BaBi2Al2O7 (space group R32, rhombohedral), As incorporated on the Bi sublattice (AsBi), 1 in 8 by r2SCAN+D3(BJ)-ATM → substitutional energy -0.7 eV
CoCr2SSe3 (space group P1, triclinic), neutral Se vacancy defect (VSe) (site 2 of 3), 28-atom cell by DFT-PBEsol (remark: doubtful) → average DOS within approximately ±0.4 eV of the Fermi level 0.796 states/eV per atom, net magnetic moment of the simulation cell (spin only) 0.018 μB, largest atomic spin magnetic moment 1.817 μB
Al2WO6 (space group P-31m), (11-20) surface, 7.2 Å film by DFT (LDA) (remark: doubtful: the cell's symmetry or starting geometry may have kept it from a lower structure) → computed bandgap 1.9 eV
Ga4AlP4Sb (space group Cm, monoclinic) by DFT-PBEsol → computed minimum direct band gap 0.781 eV
TiMoAl2 (space group Imm2, orthorhombic) by r2SCAN+D3(BJ)-ATM → volume 15 A^3/atom
cotunnite-type MnF2 (space group Pnma), (001) surface, 3.4 Å film by hybrid DFT (HSE06) (remark: not the ground state) → largest atomic spin magnetic moment 4.423 μB
HfZr3SiC2 (space group Cmcm, orthorhombic) by r2SCAN+SOC (remark: doubtful: it includes the strain energy of another functional's geometry) → formation energy referenced to the Cmcm phases of Zr4SiC2 and Hf4SiC2 5.042 meV atom⁻¹
BaMoF6 (space group R-3) by DFT (r2SCAN) (remark: doubtful: the run may have ended in a false, metastable or unconverged electronic or spin state) → average DOS within approximately ±0.2 eV of the Fermi level 0.745 states/eV per atom